Simulation summary

crystal	space group	method	lattice vibrational free energy at 50 K [meV per atom]	lattice vibrational free energy at 100 K [meV per atom]	lattice vibrational free energy at 200 K [meV per atom]	lattice vibrational free energy at 298 K [meV per atom]	lattice vibrational free energy at 600 K [meV per atom]	lattice vibrational free energy at 1000 K [meV per atom]
ZnZrF6	R-3, no. 148	r2SCAN meta-GGA	49	46	32	9	-101	-304
SnGeTe2	Pm, no. 6	r2SCAN+rVV10	16	7	-25	-68	-247	-544
EuDy2S4	Pnma, no. 62	r2SCAN meta-GGA	31	27	7	-23	-160	-400
AgCuMgF6	P-31c, no. 163	r2SCAN meta-GGA	49	47	34	13	-93	-290
Ba3Fe2O6	I4/mmm, no. 139	r2SCAN+U	49	46	34	12	-95	-293
Gd2O3	R-3c	r2SCAN meta-GGA	51	49	37	16	-88	-282
C14 Laves phase BaMg2	-	r2SCAN meta-GGA	21	15	-11	-49	-209	-481
Ba2ScRuO6	Fm-3m, no. 225	r2SCAN meta-GGA	57	56	45	27	-69	-251
SnVO2	C2/m, no. 12	r2SCAN+U	55	52	40	20	-79	-268
tetragonal double perovskite Ba2HoTaO6	-	r2SCAN meta-GGA	51	48	33	10	-101	-305
defect chalcopyrite CdGa2Se4	-	r2SCAN+rVV10	27	22	0.0	-34	-180	-434
Nb2O3	C2/c, no. 15	r2SCAN meta-GGA	69	68	62	49	-28	-185
SrBi2O4	I41	r2SCAN meta-GGA	44	40	22	-5	-128	-349
SrPdIrO6	P-31c, no. 163	r2SCAN meta-GGA	68	66	56	39	-49	-220
FeSbSe	P21/c	r2SCAN meta-GGA	37	35	20	-5	-123	-339
K2CuBr3	Pnma, no. 62	r2SCAN+rVV10	17	10	-20	-62	-234	-522
MoP	I41md, no. 109	r2SCAN meta-GGA	51	50	40	22	-74	-258
MgAl2S4	R-3m	r2SCAN+rVV10	51	49	38	19	-81	-270
GaMoF6	R-3, no. 148	r2SCAN+U	56	54	44	25	-71	-254
Na2Ca(SO4)2	C2/c	r2SCAN meta-GGA	84	82	72	54	-33	-199
GaO	Imm2, no. 44	r2SCAN meta-GGA	63	61	51	33	-58	-235
Zr4NbC5	I4/mmm	r2SCAN meta-GGA	69	68	61	46	-33	-194
CaFeO2Cl	C2/m	r2SCAN+U	54	52	41	21	-78	-266
Cr2O5	Pmmn	r2SCAN+U+rVV10	82	80	72	58	-20	-177
MnAlCr4S8	F-43m, no. 216	r2SCAN meta-GGA	46	44	32	12	-93	-289
BaZn2(BO3)2	P212121	r2SCAN meta-GGA	87	85	74	56	-31	-197
CsPO2N2H4	P43212	r2SCAN meta-GGA	178	176	166	152	83	-51
Rb2MgH4	Pnma, no. 62	r2SCAN meta-GGA	87	83	67	44	-58	-245
Ba2YAlO5	P21/c, no. 14	r2SCAN meta-GGA	56	54	40	19	-86	-280
Ag2GaBS4	I-4, no. 82	r2SCAN meta-GGA	46	41	24	-3	-125	-343
Mg2Si	Pnma	r2SCAN meta-GGA	39	37	23	-1	-116	-327
Ag2InBSe4	I-4, no. 82	r2SCAN meta-GGA	31	25	0.0	-35	-185	-442